Calculated properties

Compound, Space group, Case, Method, Remark, Result
bare Al(100), -, "one impact of a neutral 50 eV Ar atom, incident along the normal, aimed at a point 0.1 Å from the highest Al atom, on a line that passes 0.10 Å from Al at the top and 1.90 Å from Al 2.1 Å below the top, slab at 0 K, depths below the host's highest atom, negative above it", r²SCAN molecular dynamics, "the slab is thin for this impact; one trajectory, not a mean", depth of the projectile (at 31.5 fs) -0.65 Å; depth of the projectile (at 61 fs) -0.07 Å; depth of the projectile (at 146.3 fs) -0.04 Å; depth of the projectile (at 196.9 fs) -1.25 Å; depth of the projectile (at 215.8 fs) -1.87 Å; depth of the projectile (at 253.5 fs) -3.16 Å
C-type yttrium oxide, -, "Sb replacing Y, on the Y site with 6 O neighbours at a mean 2.28 Å, net spin 1 μB at charge -3 and 0 μB at charge -4", DD-r²SCAN, it has rearranged away from the named sites; one charge is never the lowest (negative U); the same atoms are lower as another defect; the host also self-traps holes; such values missed their lab check, emission width at 0 K (hole capture at charge -4) 0.47 eV
bare (0001)-oriented ruthenium surface, -, "ordered monolayer of the thiol C18H38S (R-SH → RS* + ½ H2, R = octadecyl), 3.97 molecules per nm², 1 per cell", optB88-vdW on rev-vdW-DF2 geometries, not checked against measurements; noisy by about 0.05 eV, work function of the uncoated surface 5.32 eV
interstitial H near the interface of Si3N4 on Si(111), -, "0.3 Å into the Si from interface 1, bonded to 1 N at charge +1, bonded to 1 Si at charge -1", HISS, one site in one model; shallow levels aren't counted; its depth differs with its charge, stable charge across the gap of Si 1 e
S substituting for Cu at the Σ9 (221)[1-10] symmetric tilt grain boundary in fcc Cu, -, "one S atom per 0.39 nm² of boundary, pulled along its normal at 0 K with the lateral lattice held, 80-site bicrystal 5.1 Å across at its narrowest with boundaries 12 Å apart, strain counted from the clean bicrystal's length, tension positive", DFT (PBEsol), -, normal stress (at 0% strain) -0.3 GPa; normal stress (at 3% strain) 5.2 GPa; normal stress (at 6% strain) 9.5 GPa; normal stress (at 9% strain) 12.5 GPa; normal stress (at 10.5% strain) 13.2 GPa; normal stress (at 11.25% strain) 13.4 GPa
amorphous oxide with a metal composition of In:Ga:Zn = 2:3:1, -, "O atom (bonded to 1 In and 2 Ga; to 3 In and 1 Ga without the defect; 2.57 Å from the defect) at interstitial H (charge -1; as H on metal; nearest metals In at 1.8 Å, Ga at 1.9 Å, In at 2.5 Å, Zn at 2.6 Å and In at 3.2 Å)", r2SCAN meta-GGA, such values missed their lab check; a learned potential made the glass; usually not the lowest form at this charge, quadrupole coupling C_Q of ¹⁷O -3.94 MHz; field-gradient asymmetry η 0.89
gas-phase product complex of the ligand metathesis Cu(acac)2 + BCl₃ → Cu(acac)Cl + BCl₂OC(CH₃)(CHC(CH₃)(O)), -, doublet; acac: acetylacetonate, ωB97M-V//ωB97X-D3(BJ), not checked against measurements, enthalpy at 298 K relative to the separated reactants -137.6 kJ/mol
bare wurtzite ZnO(10-10), -, "O atom (in ClMoO2; bonded to Mo, and to Zn of the surface) of reacted MoO2Cl2 (split into ClMoO2 (on O and Zn) and Cl (on Zn)), coverage 0.75 per nm²", r²SCAN ΔSCF on r²SCAN+rVV10 geometries, "its lab check passed, but had no case like this; other products may be lower", "core-level O 1s binding energy (from the vacuum level of the adsorbate-free surface, calibrated to one measured line) 535.55 eV; core-level O 1s binding-energy shift (relative to the substrate's own line) 0.08 eV; initial-state part of the O 1s shift (relative to the substrate's own line) 0.15 eV; final-state (screening) part of the O 1s shift (relative to the substrate's own line) -0.07 eV"
amorphous MoN with one added Re atom, -, "relaxed from the largest voids, mean over sites", r2SCAN meta-GGA, a learned potential made the glass, Bader charge of Re (at rest) 1.05 e; Bader volume of Re (at rest) 13.7 Å³; magnetic moment of Re (at rest) 0 μB; distance from Re to its nearest atom (at rest) 1.99 Å
the gas-phase ligand exchange RuHCl(CO)3 + SiH4 → RuH2(CO)3 + SiH3Cl, -, -, ωB97X-D3(BJ), -, Ru-Cl distance (reacting bond in the first reactant) 2.33 Å; Ru-Cl Mayer bond order (reacting bond in the first reactant) 0.82; Hirshfeld charge on the Ru in the first reactant 0.27 e; Si-H distance (reacting bond in the second reactant) 1.48 Å; Si-H Mayer bond order (reacting bond in the second reactant) 0.96; Hirshfeld charge on the Si in the second reactant 0.29 e
3C-silicon carbide, -, "pair made of B replacing Si and antisite C on the Si sublattice, 3C polytype, charge 0, spin 1/2, about Cs symmetry, nucleus: B with 3 C at 1.64 Å, part of the defect, 2.61 Å from the atom with the most spin", PBEsol on HSE06 geometries, -, isotropic ¹¹B hyperfine coupling a 5.68 MHz; axial ¹¹B hyperfine coupling b (A∥ = a + 2b) 1.75 MHz; quadrupole coupling eQVzz/h of ¹¹B 3.65 MHz; net spin on the atom (in its Voronoi cell) 0.030 electrons
WC, P-6m2, "dissolved Zr, rich limits set by the pure elements or spontaneous vacancies, ignoring other compounds", PBEsol on r²SCAN geometries, the same calculation in r2SCAN missed its lab check; may not be converged with the cell's size; this route is in doubt, "equilibrium activation energy of diffusion by W vacancies, from its most stable site (W-rich) 10.10 eV; equilibrium activation energy of diffusion by W vacancies, from its most stable site (C-rich) 9.60 eV"
monoclinic hafnium oxide, -, "pair made of Nb replacing Hf and Zr replacing Hf, charge -1, spin 1, about C1 symmetry, nucleus: O with 1 Zr at 1.99 Å, 1 Hf at 2.07 Å and 1 Nb at 2.12 Å, 2.12 Å from the atom with the most spin", HSE06 hybrid DFT, -, net p spin on the atom (in its PAW sphere) 0.008 electrons
gaseous TaCl2Br3, -, name: tribromodichlorotantalum, binary-encounter-Bethe (BEB) theory on G0W0 levels//ωB97X-D3(BJ), not checked against measurements, total electron-impact ionization cross section at 100 eV 22.4 Å²; total electron-impact ionization cross section at 200 eV 17.0 Å²; total electron-impact ionization cross section at 500 eV 9.60 Å²; total electron-impact ionization cross section at 1000 eV 5.73 Å²
"TaN/o-Hf₀.₅Zr₀.₅O₂/TaN stack in short circuit ((001)-oriented Pca2_1 film, Ta-terminated (111) electrodes)", -, "8 cation planes thick, ordered alloy, rock-salt TaN strained to fit the film, abrupt single-domain model, polarization counted from cubic fluorite, with 1/2 H added for each outermost cation at its top interface, at the top electrode", spin-polarized r²SCAN+rVV10 on geometries relaxed without spin, the same calculation in r2SCAN+rVV10 missed its lab check; an electrode reconstructed; includes any change in the interface's bonding, change in the electron barrier on polarization switching (pointing away from the electrode minus toward it) -0.06 eV
TiC (titanium carbide), Fm-3m, diffusion of interstitial Na, PBEsol on r²SCAN geometries, not checked against measurements, "migration barrier (in all three dimensions) 3.50 eV; solution energy at the highest saddle (against bulk Na) 10.65 eV; energy of the true interstitial above the lowest form, where it takes a host atom's site 2.85 eV; migration barrier as a true interstitial, never resting on a host atom's site 0.78 eV"
the reaction HCOOH* → HCO* + OH* on Ir(211) precovered with 1.6 hfac per nm², -, "1.82 nm² cell, hfac: hexafluoroacetylacetonate", harmonic transition-state theory on RPBE//rev-vdW-DF2, "the barrier may be too high, as the path starts above the reactants' lowest state", "log10 of the forward rate constant in s⁻¹ (200 °C) -1.0; log10 of the forward rate constant in s⁻¹ (300 °C) 1.2; log10 of the forward rate constant in s⁻¹ (400 °C) 2.8; log10 of the backward rate constant in s⁻¹ (300 °C, per site at unit coverages) -3.1"
GaAs (gallium arsenide), -, "pair made of Se replacing As and a vacant Ga site, charge -1, spin 1/2, about Cs symmetry, nucleus: As with 4 Ga at 2.45 to 2.49 Å, 4.17 Å from the atom with the most spin, mean of 2 alike", PBEsol on HSE06 geometries, probably depends on the cell's size, quadrupole coupling eQVzz/h of ⁷⁵As 12.6 MHz; net spin on the atom (in its Voronoi cell) 0.037 electrons
rutile germanium dioxide, P4₂/mnm, "Fe replacing Ge, charge -1, spin 5/2, about D2h symmetry, nucleus: Ge with 6 O at 1.84 to 1.93 Å, 2.87 Å from the atom with the most spin, mean of 2 alike", DD-PBE0 on HSE06 geometries, the isotropic part lacks core polarization, isotropic ⁷³Ge hyperfine coupling a -0.77 MHz; axial ⁷³Ge hyperfine coupling b (A∥ = a + 2b) -0.12 MHz
hexagonal lanthanum oxide, P-3m1, "pair made of Al replacing La and a vacant O site, charge 0, on the O site with 4 La at 2.37 to 2.45 Å, atom: Al with 3 O at 1.84 to 1.86 Å, part of the defect", HSE06 ΔSCF on r²SCAN geometries, "such values missed their lab check, which had only other elements", core-level Al 2p binding-energy shift (relative to Al on La's site at charge 0) -0.85 eV
Co substituting for Ru at the coincidence interface of RuAl(110) with Ti-terminated TiN(111), -, "one solute atom per 1.64 nm², matched at 13:21 surface cells, rotated by 11.3°, TiN strained by 1.7% and -1.2%", RPBE, "the same calculation in r2SCAN missed its lab check; an idealized interface, with no sites tried inside the TiN; the conductor would break within itself first", Rice-Wang change in the work of separation per solute atom (negative if embrittling) (solute on the RuAl fracture surface) 0.12 eV
Si (silicon), -, "pair made of Zn on a lattice site and interstitial Ni, charge 0, spin 1, about C3v symmetry, nucleus: Si with 4 Si at 2.34 to 2.36 Å, 4.92 Å from the atom with the most spin, mean of 3 alike", DD-PBE0 on HSE06 geometries, the ground state is unsure, net spin on the atom (in its Voronoi cell) 0.025 electrons
amorphous In-Ga-Zn oxide (In:Ga:Zn = 1:4:1), -, "Ga atom (bonded to 4 O; 2.86 Å from the defect) at interstitial H (charge -1; as H on metal; nearest metals Ga at 1.7 Å, Ga at 1.8 Å, Ga at 2.7 Å, Ga at 2.9 Å and Zn at 3.2 Å)", LAK on r²SCAN geometries, "such values missed their lab check; a learned potential made the glass; usually not the lowest form at this charge; the sign means little, as η is near 1", quadrupole coupling C_Q of ⁷¹Ga -12.9 MHz
"Al,W-codoped polar orthorhombic ZrO₂ (Pca2₁) with 6.25% Al and 3.12% W on the cation sites", -, "stress-free, one quasi-random Zr29Al2WO64 cell, uniform polarization reversal through the tetragonal structure", r²SCAN+rVV10, not checked against measurements; the tetragonal structure is distorted, "switching barrier 25.2 meV per formula unit; energy of the reversed state relative to the start, with the dopants left in place 11.4 meV per formula unit; spontaneous polarization (half the charge switched along c) 43.9 μC/cm²"